Calculated properties

SevenNet-l3i5+D3(BJ) (machine-learned potential) predicts that SrBa2Si3O9 [R-3m, No. 166] has a formation energy of -2.85 eV per atom.

PBEsol gives Ir3CoLa2 [R-3m, No. 166] a formation energy of -0.55 eV per atom.

HSE06 predicts that Ni3Pt2B2 [C2/m, No. 12] (remark: doubtful: it includes the strain energy of another functional's geometry) has a formation energy of -0.24 eV per atom.

PBEsol predicts that Zn2Ca2Sr3Ba5 [Imm2, No. 44] has a formation energy of -0.04 eV per atom.

r2SCAN+rVV10 gives Ca2MgAg3 [P-3m1] a formation energy of -0.22 eV per atom.

HSE06 gives RhNbSb [F-43m, No. 216] (remark: doubtful: it includes the strain energy of another functional's geometry) a formation energy of -0.55 eV per atom.

PBEsol predicts that silver thiogallate [Pmn21, No. 31] has a formation energy of -0.43 eV per atom. In experiments on AgGaS2 (I-42d), the formation enthalpy is -0.7846 eV/atom (298 K, EMF).

PBEsol gives Ni3Si4 [R-3m, No. 166] a formation energy of -0.48 eV per atom.

rVV10 predicts that ZrHfSe10 [Amm2, No. 38] has a formation energy of -0.63 eV per atom.

BEEF-vdW gives PdYMg [Pnma, No. 62] (remark: doubtful: it includes the strain energy of another functional's geometry) a formation energy of -0.66 eV per atom.

r2SCAN gives AuCu3Co3Sc2 [Cm, No. 8] a formation energy of -0.31 eV per atom.

vdW-DF-cx gives CdAg2GeSTe3 [Ama2, No. 40] (remark: doubtful: it includes the strain energy of another functional's geometry) a formation energy of -0.09 eV per atom.

PBEsol gives Al6Rh3WNb2 [Cmmm, No. 65] a formation energy of -0.61 eV per atom.

SevenNet-l3i5 (machine-learned potential) gives H2PbAlO2F3 [P-1] a formation energy of -2.27 eV per atom.

HSE06 gives YNa2KCl6 [R-3, No. 148] a formation energy of -2.19 eV per atom.

r2SCAN predicts that MoAlSb [I4mm] has a formation energy of -0.15 eV per atom.

r2SCAN+D3(BJ) gives Ra2GeO4 [I4/mmm, No. 139] a formation energy of -2.49 eV per atom.

r2SCAN predicts that Pb12S10TeSe [C2/m, No. 12] has a formation energy of -0.64 eV per atom.

r2SCAN gives Y4Sb2PBi [P4/mmm] a formation energy of -1.37 eV per atom.

PET-OMat-S (machine-learned potential) predicts that NbTa3As4Se4 [C2, No. 5] has a formation energy of -0.57 eV per atom.

PBEsol predicts that AmRbO2F2 [R-3m, No. 166] has a formation energy of -2.77 eV per atom.

PBEsol predicts that TaInOBr4 [C2, No. 5] (remark: doubtful: it includes the strain energy of another functional's geometry) has a formation energy of -1.44 eV per atom.

HSE06 predicts that La2Ba2SiGe3 [Cm, No. 8] has a formation energy of -0.75 eV per atom.

PET-OMAD-S (machine-learned potential) gives ZnCaPH [P63mc, No. 186] a formation energy of -0.73 eV per atom.

HSE06 predicts that AlIrO4 [P21/c, No. 14] (remark: doubtful: it includes the strain energy of another functional's geometry) has a formation energy of -1.65 eV per atom.

HSE06 predicts that PdBaCl4 [Pbcn, No. 60] has a formation energy of -1.73 eV per atom.

PET-OMat-S (machine-learned potential) gives CrMgRbBr6 [P312, No. 149] a formation energy of -1.39 eV per atom.

PBEsol gives Cu2Ca4S5O [C2/m, No. 12] a formation energy of -1.55 eV per atom.

MACE-MPA-0 (machine-learned potential) gives Ti2Ni-type PtHf2 a formation energy of -0.77 eV per atom.

PET-OMat-S (machine-learned potential) predicts that BiZr2Sc [Cmcm, No. 63] has a formation energy of -0.37 eV per atom.

PET-OMat-S (machine-learned potential) predicts that Mg3Hf2ZrN6 [C2/m] has a formation energy of -1.50 eV per atom.

OFR2 gives W3Nb2Ta [P4/mmm, No. 123] (remark: doubtful: it includes the strain energy of another functional's geometry) a formation energy of -0.06 eV per atom.